Calculated properties

At the DFT-PBE level, LaIrGe3 [I4mm] (at 4 GPa) (remark: without LO-TO splitting) shows a highest zone-center phonon frequency of 260 cm-1.
According to PET-MAD-S 1.6 (machine-learned potential), ordered PbS$_{0.25}$Se$_{0.75}$ [Pmmm] (remark: without LO-TO splitting) has a highest zone-center phonon frequency of 174 cm-1.
According to DFT (LDA), CsCl-type silver monofluoride (remark: without LO-TO splitting) has a highest zone-center phonon frequency of 184 cm-1. In the lab, AgF (NaCl structure, Fm-3m) shows a zone-centre TO phonon of 5.1 THz.
At the SevenNet-0+D3(BJ) (machine-learned potential) level, Cu$_{2}$ScAlO$_{4}$ [C2/m] (remark: without LO-TO splitting) shows a highest zone-center phonon frequency of 704 cm-1.
According to PET-OMat-S (machine-learned potential), Th$_{2}$Cu [I4/mcm] (remark: without LO-TO splitting) has a highest zone-center phonon frequency of 132 cm-1.
According to DFT-PBE, MgTe [P6422] (remark: without LO-TO splitting) has a highest zone-center phonon frequency of 286 cm-1.
At the DFT-PBEsol level, YSc$_{4}$GaN$_{6}$ [Cmmm] (remark: without LO-TO splitting) shows a highest zone-center phonon frequency of 601 cm-1.
At the PET-OMat-S (machine-learned potential) level, MoNi$_{2}$ [I4/mmm] (remark: without LO-TO splitting) shows a highest zone-center phonon frequency of 244 cm-1.
At the SevenNet-0 (machine-learned potential) level, Nb$_{4}$CAs$_{3}$ [Pmmm] (remark: without LO-TO splitting) shows a highest zone-center phonon frequency of 521 cm-1.
According to PET-OMat-S (machine-learned potential), TaNbSe5 [Amm2] (remark: without LO-TO splitting) has a highest zone-center phonon frequency of 238 cm-1.
According to DFT-PBEsol, rutile titania [P4$_{2}$/mnm] (+1% uniaxial strain along [100]) (remark: without LO-TO splitting) has a highest zone-center phonon frequency of 790 cm-1. Measurements on unstrained TiO2 (rutile, P42/mnm) find a highest zone-centre phonon of 826 cm⁻¹ (Raman-active B2g mode).
At the DFT (r2SCAN) level, Al$_{3}$P$_{2}$As [P3m1] (remark: without LO-TO splitting) shows a highest zone-center phonon frequency of 443 cm-1.